crystal	symmetry	case	method	remark	result
calcium and tungsten co-doped HfO$_2$, antipolar orthorhombic phase (Pbca), at 3.12% and 3.12% of cation sites, respectively	-	relaxed lattice parameters and positions (zero stress), one Hf$_{30}$CaWO$_{64}$ SQS, no configurational averaging	r²SCAN	not checked against measurements	calculated band gap E$_g$ (counting any defect levels) 2.9 eV
second transition state in the aqueous cleavage of the Si-O bond of SiF3-OAl(OH)3⁻ (a cluster model of a silicate of Al) by water (helped by H3PO4)	-	3 further explicit waters, etchant at 1 mol/L, associative path; at this point: 2 H transfers	B3LYP-D4/C-PCM	-	Si–O distance to the leaving group 1.666 angstrom; modulus of the imaginary frequency ω$_i$ 510 1/cm
monoclinic HfO2	P21/c	Mg on Hf's site next to Ta on Hf's site, charge 0, spin 1/2, about C1 symmetry	DD-PBE0 on HSE06 geometries	this charge is never the stable one	total net spin on hafnium atoms -0.03 electrons; total net spin on magnesium atoms 0.00 electrons; total net spin on oxygen atoms 1.03 electrons; total net spin on tantalum atoms 0.00 electrons
activated complex in the gas-phase protolytic reaction between Ta(CH$_3$O)(CH$_3$)$_3$Cl and CH$_3$OH that yields Ta(CH$_3$O)$_2$(CH$_3$)$_3$ and HCl	-	on the singlet potential energy surface	ωB97X-D3(BJ)	-	modulus of the imaginary frequency ω‡ 538 1/cm; net charge of the first reactant fragment from Hirshfeld population analysis -0.07 e